Calculated properties

Crystal & Symmetry & Functional & Remark & ρ$_{calc}$ [g/cm3] \\
\hline
Mg$_2$InN & Cmcm & DFT-r2SCAN & elastically unstable & 4.39 \\